compound & symmetry & theory & remark & mean Fermi velocity [10⁵ m/s] \\
\hline
SnTe3 & P4/mmm & GGA-PBEsol & doubtful & 10.03 \\
α-NiS & - & r²SCAN & doubtful & 3.511 \\
MgSc2Fe & P4/mmm & HSEsol & doubtful & 3.962 \\
InAlNSb & P3m1 & r²SCAN & doubtful & 4.503 \\